[rev-vdW-DF2] the reaction CCHC(O)CHCC* → CCCHCO* + CHC* on Mo(110) (remark: this method missed its lab check): activation barrier from the adsorbed reactant = 1.08 eV
[rev-vdW-DF2] dissociation of adsorbed SiI3OH into SiI2OH* and I* on Si-terminated t-MoSi2(112) (tetragonal) (remark: this method missed its lab check): activation barrier from the adsorbed reactant = 0.30 eV, energy of the transition state relative to the gas-phase reactant = -0.53 eV
[rev-vdW-DF2] dissociation of adsorbed EtCpH into adsorbed EtCp and H on Ir(211), EtCpH: 1-ethylcyclopentadiene (remark: this method missed its lab check): activation barrier from the adsorbed reactant = 0.68 eV, energy of the transition state relative to the gas-phase reactant = -2.81 eV
[rev-vdW-DF2] HCHO* -> CH2* + O* on IrSi(011) with Si termination, in the b < a < c setting (remark: this method missed its lab check): activation barrier from the adsorbed reactant = 1.20 eV, energy of the transition state relative to the gas-phase reactant = -0.65 eV
[optB88-vdW//rev-vdW-DF2] the reaction CH4* → CH3* + H* on Mo/N-terminated β-Mo2N(001) (remark: the same calculation in rev-vdW-DF2 missed its lab check): activation barrier from the adsorbed reactant = 0.82 eV, energy of the transition state relative to the gas-phase reactant = 0.58 eV
[rev-vdW-DF2] carbon-depositing step CC(CF3)O* → CF3CO* + C* on the (0001) face of ruthenium (remark: this method missed its lab check): activation barrier from the adsorbed reactant = 0.58 eV
[rev-vdW-DF2] the reaction Al(CH3)2(Cp)* → Al(CH3)2* + (Cp)* on Al-terminated Al3Ta(110) (remark: this method missed its lab check; the barrier may be far too high, as the path may not begin at the reactant's lowest pose): activation barrier from the adsorbed reactant = 0.39 eV, energy of the transition state relative to the gas-phase reactant = -1.14 eV
[optB88-vdW//rev-vdW-DF2] dissociation of adsorbed CCHCHCCHC to adsorbed CHCCHCHC and C on the Rh(111) surface with atomic iodine preadsorbed at a coverage of 3.0 nm⁻², cell cross-section 1.01 nm^2 (remark: the same calculation in rev-vdW-DF2 missed its lab check on clean surfaces' barriers): activation barrier from the adsorbed reactant = 1.35 eV, reverse activation barrier from the separately adsorbed products = 1.31 eV, energy of the transition state less that on the clean surface, both relative to the gas = 0.48 eV
[rev-vdW-DF2] reaction Al(CH3CH(CH2)CH3)Cl* → AlCl* + CH3CH(CH2)CH3* on Al-terminated θ-CuAl2(001) (remark: this method missed its lab check): activation barrier from the adsorbed reactant = 0.63 eV
[r2SCAN+rVV10//rev-vdW-DF2] dissociation of adsorbed CH3CH into adsorbed CH3 and CH on the Si-terminated CoSi2(111) surface (remark: the same calculation in rev-vdW-DF2 missed its lab check): activation barrier from the adsorbed reactant = 2.20 eV
[optB88-vdW//rev-vdW-DF2] loss of one I atom from adsorbed AlHI2 to the surface, forming AlHI* and I*, on Al-terminated Al3Ti(110) (remark: the same calculation in rev-vdW-DF2 missed its lab check): activation barrier from the adsorbed reactant = 0.24 eV, energy of the transition state relative to the gas-phase reactant = -2.03 eV
[optB88-vdW//rev-vdW-DF2] CH* → C* + H* on N/Ti-terminated TiN(100) (remark: the same calculation in rev-vdW-DF2 missed its lab check): activation barrier from the adsorbed reactant = 1.42 eV
[r2SCAN+rVV10//rev-vdW-DF2] cyclo[CH2CH2CHCHCH](ad) → HCp(ad) + H(ad) on TaSi2(10-12) (Si-terminated) (remark: the same calculation in rev-vdW-DF2 missed its lab check): activation barrier from the adsorbed reactant = 1.16 eV
[rev-vdW-DF2] reaction Al(Cp)* → Al* + (Cp)* on Al/Ni-terminated NiAl(110) (remark: this method missed its lab check): activation barrier from the adsorbed reactant = 1.65 eV, energy of the transition state relative to the gas-phase reactant = -0.70 eV
[RPBE//rev-vdW-DF2] reaction SiCl2N(CH3)2* → N(CH3)2* + SiCl2* on Si/Ti-terminated C54-TiSi2(131) (axes a < b < c): activation barrier from the adsorbed reactant = 0.98 eV
[RPBE//rev-vdW-DF2] the reaction SiH2Cl2* → SiHCl2* + H* on Si-terminated NiSi2(111) (remark: the reactant is unbound in this method, so this means little): activation barrier from the adsorbed reactant = 0.59 eV
[optB88-vdW//rev-vdW-DF2] reaction Ni(cyclo[CCHCHCHCH])(NO)* → Ni(NO)* + cyclo[CCHCHCHCH]* on Ni/Si-terminated NiSi(111) (remark: the same calculation in rev-vdW-DF2 missed its lab check): activation barrier from the adsorbed reactant = 1.16 eV
[RPBE//rev-vdW-DF2] loss of one H atom from adsorbed SiHCl3 to the surface, forming SiCl3* and H*, on Si-terminated Mo5Si3(110) (remark: the saddle is mainly another motion than the bond's breaking; the reactant is unbound in this method, so this means little): activation barrier from the adsorbed reactant = 0.22 eV
[optB88-vdW//rev-vdW-DF2] elementary step CH3CH2CH3* → CH3CH2CH2* + H* at the Hf/N-terminated (100) surface of HfN (remark: the same calculation in rev-vdW-DF2 missed its lab check; the program warned about an electronic state): activation barrier from the adsorbed reactant = 1.27 eV, energy of the transition state relative to the gas-phase reactant = 0.79 eV